| crystal | space group | case | theory | remark | surface energy σ [J m⁻²] |
|---|---|---|---|---|---|
| rhombohedral Sn₃Sb₄ (011̄5) | R3̄m, #166 | - | RPBE | - | 0.22 |
| tetragonal ordered ZnSn₀.₅Si₀.₅P₂ (101) | I4̄, #82 | - | r²SCAN+rVV10 | - | 1.05 |
| hexagonal Ti₅Si₃B (213̄0) | P6₃/mcm, #193 | - | r2SCAN | - | 2.26 |
| monoclinic ZrNb₅C₅ (010) | C2/m, #12 | - | PBEsol | - | 1.93 |
| cubic LiAg₂₆F₂₇ (100) | Fm3̄m, #225 | - | r2SCAN | - | 0.34 |
| L12 Fe₃Ge (221) | - | - | r2SCAN | - | 1.97 |
| Ag16In7SbB8S32 | I-4 | (101) surface | r2SCAN | - | 0.38 |
| tetragonal SrNi₂Ge₂ (102) | I4/mmm, #139 | spin-paired calculation | r2SCAN | - | 1.01 |
| orthorhombic In₂AlN₃ (310) | Cmc2₁, #36 | - | r²SCAN+rVV10 | - | 1.92 |
| SrPt2InGe | P4/nmm | (111) surface | r2SCAN | - | 0.90 |
| trigonal ordered Mg₀.₅Zn₀.₅Se₀.₅S₀.₅ (112̄0) | P3m1, #156 | - | r²SCAN+rVV10 | - | 0.62 |
| defect chalcopyrite cadmium gallium sulfide (211) | - | - | r²SCAN+rVV10 | - | 0.72 |
| wurtsalt ZnZrN2 | P3m1 | (10-11) surface | r2SCAN | may be polar | 1.62 |
| tetragonal NbAu (001) | P4/nmm, #129 | - | r2SCAN | - | 1.65 |
| Fe2P-type Pt₂Ge (101̄1) | - | - | r2SCAN | - | 1.29 |
| Pt5Ge | C2/m | (023) surface | r2SCAN | - | 1.44 |
| Pb18TiGeO22 | I4 | (101) surface | r²SCAN+rVV10 | - | 0.57 |
| tetragonal dihafnium silicide (211) | I4/mcm, #140 | - | LDA | - | 2.42 |
| triclinic MnFe₄Ga (011̄) | P1̄, #2 | - | r2SCAN | - | 1.91 |
| CuInSiS4 | I-4 | (121) surface | r2SCAN | may be polar | 0.49 |
| orthorhombic Zr₆ON₂ (120) | Pnnm, #58 | - | r2SCAN | - | 1.82 |
| CNSOF5 | P-1 | (1-10) surface | r²SCAN+rVV10 | - | 0.11 |
| monoclinic Tb₃Cu₂Ge₄ (401̄) | C2/m, #12 | - | r2SCAN | - | 1.18 |
| hexagonal Ti₂SnN (101̄0) | P6₃/mmc, #194 | - | r2SCAN | - | 1.22 |
| γ-calcium orthosilicate (101) | Pnma, #62 | - | r2SCAN | - | 1.22 |
| triclinic AlTi₈Nb₈Sb₇O₄₈ (11̄0) | P1, #1 | - | r2SCAN | - | 0.86 |
| Ta18PtGe11 | C2 | (20-1) surface | r2SCAN | - | 1.90 |
| monoclinic K₃GaS₃ (100) | P2₁/c, #14 | - | r2SCAN | - | 0.21 |
| Sr3Rh2Sn7 | Cmmm | (101) surface | r2SCAN | - | 0.73 |
| orthorhombic Mn₂Pd₇Au₃ (111) | Fmmm, #69 | - | r2SCAN | - | 1.53 |
| InSiTe3 | R-3 | (0001) surface | r²SCAN+rVV10 | - | 0.14 |
| monoclinic Mn₅Ga (311̄) | C2/m, #12 | - | r2SCAN | - | 1.63 |